Computed values

VMoS2Se2 [P-6m2] by DFT (PBE) (remark: doubtful: it includes the strain energy of another functional's geometry) → E_form -0.80 eV atom⁻¹
Zn4STe2Se [Pmm2] by DFT-LDA → E_form -0.55 eV atom⁻¹
CaCdSb [No. 189] by revPBE (remark: doubtful: it includes the strain energy of another functional's geometry) → E_form -0.47 eV atom⁻¹
SrPbSnTiO6 [I-4] by DFT (PBEsol) (remark: doubtful: it includes the strain energy of another functional's geometry) → E_form -2.49 eV atom⁻¹